Simulation summary

When trigonal ZnZrF6 (P-31c) (at the lattice parameters of ZnTiF6) is calculated with SevenNet-0 (machine-learned potential), the elastic constant C44 is 35.15 GPa, the polycrystalline Poisson's ratio ν (Hill average) is 0.268, the longitudinal sound speed in the polycrystalline material is 4.237 km/s, the vt (polycrystal) is 2.384 km/s and the Debye temperature from elastic wave velocities is 332.3 K.
When NbRh2 (I4/mmm) is calculated with TM, the DOS near EF (about ±0.2 eV) is 1.045 states/eV per atom and the avg. Fermi velocity vF is 4.520 10⁵ m/s.
We ran DFT-PBEsol on 15R-ZnS (R3m) (+4.5% biaxial strain parallel to (0001), zero out-of-plane strain) and found that its directional harmonic mean hole mass ⟨1/mh*⟩⁻¹ is 0.371 m_e, its E_strained − E_unstrained is 39.88 meV per atom and its half-trace of the in-plane stress tensor (compression negative) is 6.917 GPa. When unstrained ZnS (phase not stated) is measured, the hole mass is 0.58 m_e.
We ran PET-OMat-S+D3(BJ) (machine-learned potential) on triclinic AlS2 (P-1) (remark: doubtful: it relaxed to a cell whose proportions differ from the given one's by over 8%) and found that its enthalpy of formation is -0.86 eV per atom.
We ran DFT-PBEsol on TiAlCu3 (R3m) (R3m order with 50% unlike pairs) and found that its enthalpy of formation is -0.14 eV per atom.
When orthorhombic Gd2Ni8PbGe (Immm) is calculated with DFT-r2SCAN, the enthalpy of formation is -0.30 eV per atom.
We ran HSE06+D3(BJ) on trigonal Ce2GeCl2 (P-3m1) (at a pressure of 4 GPa) (remark: doubtful) and found that its calculated band-gap energy is 0.45 eV.
We ran DFT (LDA) on triclinic C18H12N4 (P-1) (remark: doubtful) and found that its directional harmonic mean hole mass ⟨1/mh*⟩⁻¹ is 0.894 m_e.
We ran r2SCAN+rVV10 on trigonal Mo3S5Te (P3m1) and found that its mass density is 5.564 g/cm^3, its mean nearest-neighbor separation is 2.455 Å, its lattice constant a is 3.267 Å, its unit cell dimension c is 18.59 Å and its average distance from the Mo site to its first coordination shell is 2.418 Å.
When hexagonal Ni6ZnPb (P-6m2) is calculated with AM05, the net magnetization is 0.12 μB per atom.
We ran DFT-r2SCAN on NbMnGaC (P-6m2) (on the lattice of VMnGaC) and found that its calculated band-gap energy is 0.00 eV.
When orthorhombic CuGaSnSe4 (Imma) (at the lattice parameters of CuAlSnSe4) is calculated with DFT-r2SCAN, the energy at which optical absorption first reaches 10 per micrometre is 1.364 eV, the R(589 nm) is 31.07 %, the RI at 589 nm is 3.366, the 589 nm extinction coefficient is 0.686, the RI at 193 nm is 1.797 and the 193 nm extinction coefficient is 2.316.
We ran DFT-PBEsol on tetragonal ordered Hf0.5Zr0.5PtPd2 (P4/mmm) ((110) plane strained biaxially by -1.6%) and found that its volume is 15.4 Å³/atom.
We ran SCAN+rVV10 on tetragonal TaCo2Al5 (I4/mmm) and found that its DOS near EF (about ±0.2 eV) is 0.164 states/eV per atom.
We ran DFT-PBEsol on rhombohedral CrTe2F (R-3m) and found that its net magnetization is 0.67 μB per atom.
When V5Co (Cmmm) is calculated with DFT-PBEsol, the enthalpy of formation is -0.11 eV per atom.